Calculated properties

crystal & space group & case & functional & remark & result \\
\hline
hexagonal Ti$_4$SiC$_2$As & P$\bar{6}$m2 & - & LDA & doubtful: it includes the strain energy of another functional's geometry & heat of formation -0.96 eV/atom \\
tetragonal Al$_3$CoRhIr & P4mm & - & LDA & doubtful: it includes the strain energy of another functional's geometry & heat of formation -0.92 eV/atom \\
rhombohedral Sn$_2$Te$_3$ & R$\bar{3}$m & bromine-for-tellurium substitution (BrTe) (3-fold site), 1 in every 21 substituted & LDA & - & density of states within about 0.4 eV of the Fermi energy 0.500 states/eV per atom \\
trigonal Ag$_2$IrY$_3$ & P$\bar{3}$m1 & (10$\bar{1}$0)-oriented surface, film 4.3 angstroms in thickness & r²SCAN & - & specific surface energy 1.23 J m-2 \\
tetragonal Sn$_3$La$_6$O$_2$ & I4/mmm & - & BEEF-vdW & doubtful: it includes the strain energy of another functional's geometry & heat of formation -1.53 eV/atom \\
Ta2Cr & I4/mmm & (001) surface, 9.7 Å film & PBEsol+DMFT & - & largest paramagnetic-state d-shell local moment at long times 0.140 μ_B; largest unscreened (instantaneous) d-shell local moment 1.788 μ_B; quasiparticle mass renormalization 1.087 \\
Pt$_3$TeSe$_5$ & - & bismuth-for-tellurium substitution (BiTe) in a sheet, 1 in every 4 substituted & GGA-PBEsol & - & substitutional energy 1.02 eV \\
tetragonal Cu$_3$Pt$_2$ & P4$_2$/m & (0 0 1)-oriented surface, film 7.6 angstroms in thickness & GGA-PBEsol & - & density of states within about 0.2 eV of the Fermi energy 0.773 states/eV per atom \\